Computed values

1. alpha-quartz SiO₂ in P3₂21, trigonal, potassium–carbon complex (Kᵢ–C_O), lowest-energy configuration for each charge state: DD-r2SCAN (remark: depends on the cell's size; not checked against measurements) pressure coefficient of the energy separation from the VBM up to the (+1/0) level -77 meV/GPa, pressure coefficient of the depth of the (+1/0) charge transition level below the conduction band edge 206 meV/GPa
2. amorphous InGaZn₄O₇ capped with amorphous Al₂O₃, Zn atom (bonded to 3 O at 1.95 to 2.15 Å and 1 C at 2.13 Å; bonded to the added C; 2.0 Å into the amorphous InGaZn4O7 from the interface) at C on O's site with added H (charge 0; spin moment 1 μB; 1.4 Å into the amorphous InGaZn4O7 from the interface) in a stack: r2SCAN ΔSCF on HSE06 geometries (remark: atoms' shifts narrowly missed their lab check; one small model of the interface; the mean of any spin-split line; includes a wider rearrangement of the stack; atoms move off their sites) Zn 2p BE shift vs. the same atom without the defect 0.14 eV
3. HfZrO₄ in Pc, monoclinic, hydrogen–vacancy complex (Hᵢ–V_O), O position, neighbour shell 2 Hf + 2 Zr averaging 2.19 Å, spin moment 1 μB at q = 0, 0 μB at q = -1, metastable at q = 0: HISS (remark: one charge is never the lowest (negative U); one vibration describes it poorly; such barriers missed their lab check, and real ones can be far lower) height of the crossing point above the initial-state minimum in the configuration coordinate diagram, electron capture at q = 0 0.00 eV, non-radiative electron-capture barrier by Marcus theory, starting from charge state 0 0.00 eV
4. dissociation of adsorbed Mo((CH₃)₃CN)2(N(CH₃)₂)2 into Mo((CH₃)₃CN)(N(CH₃)₂)2 and (CH₃)₃CN, both adsorbed, on molybdenum (321) precovered by 7.8 O atoms per square nanometre, surface cell area 1.67 nm²: r2SCAN+rVV10//rev-vdW-DF2 (remark: the same calculation in rev-vdW-DF2 missed its lab check on clean surfaces' barriers; the layer rearranges into a higher form than its reference, and a lower one may exist; it may split as it lands) forward barrier E_a,fwd, referenced to the adsorbed reactant 0.57 eV
5. VN in P-6m2, hexagonal, zinc interstitial (Znᵢ): RPBE on r2SCAN geometries (remark: not checked against measurements; a structure wasn't relaxed in its final electronic state) dissolution energy of Zn, referenced to bulk Zn 9.60 eV
6. the gas-phase abstraction Ti(CH3)2Cp2 + Cl → Ti(CH2)(CH3)Cp2 + HCl: r2SCAN-D4//ωB97X-D3(BJ) (remark: the same calculation in ωB97M-V missed its lab check on transition metals' reaction enthalpies) heat of reaction ΔH at 298 K -43.0 kJ/mol
7. ZnO, aluminum on the zinc site (AlZn), charge +1, C3v symmetry, local vibrational mode: the highest of 5, 2-fold degenerate: r2SCAN (remark: its lab check passed, but had no case like this) mode frequency (harmonic) 697 cm^-1
8. Si(100)-(2×1), with one NH2 and one H on each dimer, and every NH2 on the same side of the row, O atom (in C5H2F6O2; bonded to H and C; accepting an H bond from N, donating an H bond to O) of reacted hexafluoroacetylacetone (enol) (inserted into a surface Si-Si bond), coverage 0.85 per nm²: HSE06 ΔSCF on r2SCAN+rVV10 geometries (remark: not checked against measurements; other products may be lower) O 1s core-level shift (CLS) vs. O bonded to H and C in gas-phase Hhfac -2.53 eV
9. a shorted capacitor of monoclinic (P21/c) Hf0.5Zr0.5O2 (001) between Pt(110) electrodes, 8 cation planes thick, ordered alloy, clamped to the polar phase's lattice, twofold axis a along the polar phase's long axis, fcc Pt strained to fit the film, abrupt single-domain model, planes counted from an interface, mean of both sides: r2SCAN+rVV10 (remark: not checked against measurements; the electrode is strained by up to 5.7%; an electrode reconstructed) Bader charge averaged over the cations in cation plane 1 2.54 e, Bader charge averaged over the cations in cation plane 2 2.66 e, Bader charge averaged over the cations in cation plane 3 2.66 e, Bader charge averaged over the cations in cation plane 4 2.66 e
10. θ-Al₂O₃, magnesium on the aluminum site (MgAl), charge 0, spin 1/2, on the Al site with 6 O at a mean 1.93 Å, about C1 symmetry, nucleus: Al with 4 O at 1.73 to 1.83 Å, 1.83 Å from the atom with the most spin: HSE06 (remark: HSE06, which gave the structure, may spread the hole too far; the isotropic part lacks core polarization) ²⁷Al principal hyperfine constant A_ii (smallest in magnitude) -19.7 MHz, intermediate-magnitude principal component of A(²⁷Al) -23.4 MHz, largest-magnitude principal value of the ²⁷Al hyperfine tensor -23.6 MHz
11. MgO, nickel on the magnesium site (NiMg), spin magnetic moments of 1 and 2 μB in charge states +1 and 0, respectively: HSE06 (+/0) donor level above the valence band 1.01 eV, (+/0) donor level below the conduction band 5.53 eV
12. wz-CdS (P6_3mc) with Br substituting on 6.25% of the S sites, 1.2×10²¹ cm⁻³, periodically arranged neutral impurities, cell dimensions from r2SCAN+rVV10 for the undoped crystal, no spin-orbit interaction: LAK on r2SCAN geometries (remark: not checked against measurements) doping-induced valence band edge shift (aligned at the host cores) -0.041 eV, retained spectral weight at the valence band maximum (VBM) 87 %, VBM weight on Br 0.4 %, CBM shift upon doping, with host-core alignment -0.100 eV, spectral weight retained by the conduction band edge 99 %, Br-projected weight of the conduction-band edge 1.9 %
13. CH₃C(O)₂CHC(CH)O* + O* → CH₃C(O)₂CHC(C)O* + OH* step on the (100) surface of Rh: harmonic transition-state theory on r2SCAN+rVV10//rev-vdW-DF2 (remark: the same calculation in rev-vdW-DF2 missed its lab check on barriers) 200 °C forward rate constant per site at unit coverages, log10(k/s⁻¹) 1.5, 300 °C forward rate constant per site at unit coverages, log10(k/s⁻¹) 3.4, 400 °C forward rate constant per site at unit coverages, log10(k/s⁻¹) 4.8, log10 of the site-normalized backward rate constant in s⁻¹ at unit coverages, 300 °C 2.3
14. interstitial H in amorphous In-W oxide (In:W = 5:1), 165-atom sample no. 4: DD-PBE0 (remark: a learned potential made the glass; not checked against measurements) charge transition level ε(+1/-1) below the CBM using the lowest-energy site of each charge state (-1 state restricted to the hydride) -0.41 eV, energy separation E_C − E_T for the +1/-1 transition between the lowest-energy sites of the two charge states 0.13 eV
15. polar orthorhombic (Pca21) HfO2 with Sr on 3.12% of the cation sites and W on 3.12% of the cation sites, stress-free, one quasi-random Hf30SrWO64 cell, uniform polarization reversal through the tetragonal structure: r2SCAN (remark: not checked against measurements; probably an upper bound; the tetragonal structure is distorted) polarization reversal barrier 61.5 meV per formula unit
16. amorphous multicomponent oxide with In, Ga and Zn cations in a mole ratio of 10:1:1, Ga atom (neighbours O at 1.80, 1.87, 1.87 and 1.88 Å; nearest metal In at 3.09 Å; 2.67 Å from the defect) at interstitial H (charge +1; as a hydroxyl; nearest metals In at 2.6 Å, Ga at 2.7 Å, In at 2.7 Å, In at 3.3 Å and In at 3.4 Å): r2SCAN (remark: such values missed their lab check; a learned potential made the glass; includes a lasting rearrangement of the glass) ⁷¹Ga quadrupole coupling constant (C_Q) 23.6 MHz, η_Q 0.82
17. hydroxylated (001) face of monoclinic-phase HfO₂ bearing 7.6 bridging OH groups per square nanometer, O atom (in Cl2HHfO; bonded to H and Hf, and to Hf of the surface) of the adsorbed product of the step O-HfCl3* + H2O → O-HfCl2(OH)* + HCl (earlier: HfCl4 binds at O-H and loses Cl as HCl), coverage 0.95 × 10¹⁴ cm⁻²: PBEsol ΔSCF on r2SCAN+rVV10 geometries (remark: not checked against measurements; the product may have lower forms) O 1s chemical shift referenced to the oxygen atom bonded to 2 H in the free H₂O molecule -2.70 eV
18. rutile GeO₂, yttrium on the germanium site (YGe), spin magnetic moments of 2 and 1 μB in charge states +1 and 0, respectively: HSE06 offset ΔQ of the potential energy curve minima for charge states +1 and 0 2.48 amu^½ Å, largest atomic displacement between the +1 and 0 charge states 0.15 Å
19. low-density non-crystalline InGaZnO₄ (mass density 5.53 g/cm³), O atom (bonded to 1 Ga and 2 Zn; 3.44 Å from the defect) at two interstitial H from a split H2 (charge 0; as one H on metal and a hydroxyl; the metals nearest to either H are Zn at 1.7 Å, Zn at 1.7 Å, Zn at 2.3 Å, Ga at 2.4 Å and Ga at 2.6 Å): HSE06 on r2SCAN geometries (remark: such values missed their lab check; a learned potential made the glass) ¹⁷O quadrupole coupling C_Q (eQV_zz/h) 5.67 MHz
20. Si₂Cl₆ adsorbed on Si-terminated PtSi(011) (b < a < c) precovered with 15.8 Si nm⁻², surface cell area 1.58 nm²: rev-vdW-DF2 (remark: this method missed its lab check on clean surfaces; the search may have missed a lower arrangement of the layer) adsorption energy, with more negative values meaning stronger binding -0.60 eV, adsorption energy relative to that on the clean surface (positive = destabilized) -0.09 eV
21. InMe3 adsorbed on AlN(10-10), with one NH2 on each top Al and one H on each top N, intact molecule, surface coverage 1.08 nm^-2: r2SCAN+rVV10 (remark: not checked against measurements) E_ad (negative values indicate attraction to the surface) -1.07 eV
22. beta-Si₃N₄ in P6₃/m, hexagonal, hafnium–carbon complex (HfSi–CSi), charge -1, spin 1/2, about Cs symmetry, nucleus: Si with 4 N at 1.73 to 1.74 Å, 2.65 Å from the atom with the most spin, mean of 2 alike: HSE06 integrated spin magnetization in the atom's Voronoi volume 0.015 electrons, s contribution to the site's PAW-sphere spin magnetisation 0.003 electrons, p-orbital spin population in the atom's PAW sphere 0.004 electrons, d-orbital spin population in the atom's PAW sphere 0.003 electrons
23. AlH3(N(CH3)3) adsorbed on Al/Sc-terminated Al3Sc(111) precovered with 2.5 acac per nm², 2.03 nm² cell, acac: acetylacetonate: r2SCAN+rVV10//rev-vdW-DF2 (remark: the same calculation in rev-vdW-DF2 missed its lab check on clean surfaces; it may split as it lands) adsorption energy, with more negative values meaning stronger binding -0.89 eV
24. outward diffusion of H at the Pd(111) surface, the most weakly bound atom of an adsorbed layer of 10.1 H atoms/nm² (6 per cell), with the others left on the surface, from its most stable site 2.15 to 4.3 Å deep to that up to 2.15 Å deep, no tunneling: rev-vdW-DF2 + harmonic transition-state theory (remark: not checked against measurements) log₁₀(k/s⁻¹) at 200 °C 9.4, log₁₀(k/s⁻¹) at 300 °C 9.9, log₁₀(k/s⁻¹) at 400 °C 10.2